Calculated properties

r2SCAN+rVV10 gives kesterite copper manganese tin selenide a crystallographic density Dx of 5.49 g/cm³ and an energy above the convex hull of competing phases of 20 meV per atom. In experiments on Cu2MnSnSe4 (tetragonal, I-42m), the density is 5.43 g/cm³ (X-ray density).
r2SCAN gives SnMgLi2S4 (P2/m) a crystallographic density Dx of 3.28 g/cm³, an energy above the convex hull of competing phases of 32 meV per atom and an E_coh of 3.68 eV/atom.
r2SCAN+U+rVV10 predicts that Fe3H9P2O14 (Cm) has a crystallographic density Dx of 2.99 g/cm³.
r2SCAN predicts that V2Hf3Si3 (P63/mcm) has an average volume per atom of 15.9 Å³/atom.